DFT results

(0 1 0)-oriented BiAuPtBaSb surface (P21/m, #11), slab thickness = 4.8 Å
functional: r2SCAN+D3(BJ)+SOC
remark: doubtful: it includes the strain energy of another functional's geometry
surface energy per unit area: 0.7 J/m²

(1 0 0)-oriented NiZr4Ge surface (I422, #97), slab thickness = 9.7 Å
functional: HSEsol
remark: doubtful: it includes the strain energy of another functional's geometry
surface energy per unit area: 2.2 J/m²

(1 1 0)-oriented Al3Co2Ru surface (P4/mmm, #123), slab thickness = 4.1 Å
functional: MACE-MPA-0 (machine-learned potential)
surface energy per unit area: 2.1 J/m²

(1 0 0)-oriented InCuAg2S4 surface (I-4, #82), slab thickness = 5.6 Å
functional: LDA
remark: doubtful: it includes the strain energy of another functional's geometry
surface energy per unit area: 0.6 J/m²

InBi (Pmmn), (010) surface, 11.3 Å film
functional: HSE06
remark: doubtful: it includes the strain energy of another functional's geometry
surface energy per unit area: 0.3 J/m²

(1 0 0)-oriented MoW2Ta3 surface (P2/m, #10), slab thickness = 5.6 Å
functional: r2SCAN+SOC
remark: doubtful: it includes the strain energy of another functional's geometry
surface energy per unit area: 3.4 J/m²

(1 1 0)-oriented IrFeTi2 surface (Fm-3m, #225), slab thickness = 4.3 Å
functional: SevenNet-0 (machine-learned potential)
surface energy per unit area: 1.5 J/m²

LaCoSb2 (P4/nmm), (100) surface, 8.7 Å film
functional: HSE06
remark: doubtful: it includes the strain energy of another functional's geometry
surface energy per unit area: 0.9 J/m²

(1 0 0)-oriented CSi7 surface (C2/m, #12), slab thickness = 7.5 Å
functional: PET-OMat-S (machine-learned potential)
surface energy per unit area: -0.1 J/m²

(11-20)-oriented InAuSc surface (P-6m2, #187), slab thickness = 7.0 Å
functional: LDA
remark: doubtful: it includes the strain energy of another functional's geometry
surface energy per unit area: 1.5 J/m²

(0 1 0)-oriented sigma-Ni2P2O7 surface, slab thickness = 9.8 Å
functional: r²SCAN
remark: not the ground state
surface energy per unit area: 0.7 J/m²

(0 1 0)-oriented YLaO4 surface (Cm, #8), slab thickness = 7.9 Å
functional: r²SCAN
surface energy per unit area: 1.1 J/m²